Computed values

## (100) face of Si0.5Ge0.5, 2×1 reconstructed and covered with one hydrogen per dimer atom, after gaining 0.8 HF units per square nanometer, recoil ejection of SiHF from the surface, kick along the outward normal to the group SiHF as a whole, which has 2 Si-Si bonds to the surface and whose Si lies 1.47 Å below the highest atom, 1.22 nm² cell at 0 K, one trajectory after a recoil of 7.019 eV
r2SCAN molecular dynamics results
atomic-sphere magnetic moment of the SiHF group at t = 10.3 fs: 0.00 μ_B
atomic-sphere magnetic moment of the SiHF group at t = 20.8 fs: 0.00 μ_B
atomic-sphere magnetic moment of the SiHF group at t = 34.3 fs: 0.00 μ_B
atomic-sphere magnetic moment of the SiHF group at t = 52.3 fs: 0.00 μ_B
atomic-sphere magnetic moment of the SiHF group at t = 79.3 fs: 0.06 μ_B
atomic-sphere magnetic moment of the SiHF group at t = 115.3 fs: 0.00 μ_B